Calculated properties

Crystal  Symmetry  Case  Functional  Remark  Result  measured
Mn₄WVCr₂  R3̄m  -  PBEsol  -  DOS near E_F (about ±0.2 eV) 1.298 states/eV per atom  -
wurtzite aluminum arsenide  -  -  PBE  -  lowest zone-center optical phonon frequency (negative if imaginary) 70.87 cm-1; ⟨ε_∞⟩ 9.444  AlAs (F-43m): electronic permittivity 8.16 (300 K)
Zn₅SeTe₄  I4̄  -  PET-OMat-S+D3(BJ) (machine-learned potential)  -  average volume per atom 27.0 Å3/atom  -
TiHfPb₂O₆  P4mm  +1.6% isotropic strain within the (110) plane  MACE-MPA-0 (machine-learned potential)  -  average volume per atom 14.2 Å3/atom  -
MnCdTe₂  Cm  shear strain of +2.25% between the [100] and [010] directions  PBEsol  -  magnetization M 0.00 μ_B/atom  -
tetragonal iron telluride  P4/nmm  -  r²SCAN+rVV10  -  magnetization M 1.26 μ_B/atom  -
hexagonal Na3P  P63/mmc  -  PBEsol  -  lowest zone-center optical phonon frequency (negative if imaginary) 85.71 cm-1  -
SbBr4  Cmmm  -  PBE+D2  doubtful  DOS near E_F (about ±0.4 eV) 0.242 states/eV per atom  -
Co₂MoTi  Fm3̄m  -  revPBE  -  formation energy from the elements -0.08 eV atom⁻¹  -
Be₃Cd₃SSe₅  P3m1  -  PBEsol  -  average volume per atom 21.7 Å3/atom  -
Pb₂CaSrO₆  P4/mmm  -  MACE-MPA-0 (machine-learned potential)  -  formation energy from the elements -1.69 eV atom⁻¹  -
KLiTe  P4/nmm  +3% biaxial strain in the (001) plane, other dimensions held  HSEsol  -  theoretical direct band gap 3.084 eV  -